Computed values

According to r²SCAN, CaZr4As5 (R-3m) has a cell volume per atom of 21.3 Å³ per atom.
At the r²SCAN level, CaTh4P5 (I4/m) shows a cell volume per atom of 25.2 Å³ per atom.